KNbS2 [P63/mmc] by PW91 => calculated bandgap energy 0.8 eV
ReW2O9 [P-3m1] by LDA => calculated bandgap energy 0.0 eV
CdZnS2 [R3m], -3% biaxial strain in the (0001) plane by AM05 => calculated bandgap energy 1.3 eV
HfSnO4 [Cmmm], +0.5% biaxial strain in the (001) plane by GW (G₀W₀@PBE) => calculated bandgap energy 3.9 eV